TlIn2PuCl6 (P21/c) by r2SCAN+U → occupation n_6d per Pu atom 1.8, occupation n_5f per Pu atom 5.2, VBM-referenced center of mass of the occupied Pu 5f partial DOS -0.65 eV, occupation n_3p per Cl atom 5.4, VBM-referenced center of mass of the occupied Cl 3p partial DOS -2.87 eV
Pd7GeSb2 (I4/mmm) by r2SCAN meta-GGA → occupation n_4d per Pd atom 9.3, occupied Pd 4d band centre relative to E_F -3.30 eV, occupation n_4s per Ge atom 1.5, occupied Ge 4s band centre relative to E_F -8.97 eV, occupation n_4p per Ge atom 2.6, occupied Ge 4p band centre relative to E_F -4.47 eV
Ti3NbGa2 (P-3m1) by r2SCAN meta-GGA → occupation n_4p per Ga atom 2.6, occupied Ga 4p band centre relative to E_F -2.40 eV
Ti3Ta2Nb2 (C2/m) by r2SCAN meta-GGA → occupation n_3d per Ti atom 2.8, occupied Ti 3d band centre relative to E_F -1.17 eV, occupation n_5d per Ta atom 4.1, occupied Ta 5d band centre relative to E_F -1.65 eV, occupation n_4d per Nb atom 4.5, occupied Nb 4d band centre relative to E_F -1.60 eV